Calculated properties

1. ordered FeTe0.25S1.75 (R3): DFT (PBE) excess enthalpy over a mechanical mixture of Pa-3 FeTe2 and Pa-3 FeS2 74.72 meV/atom
2. ordered FeTe0.75S1.25 (R3): DFT (PBEsol) (remark: doubtful: it includes the strain energy of another functional's geometry) excess enthalpy over a mechanical mixture of Pa-3 FeTe2 and Pa-3 FeS2 117.3 meV/atom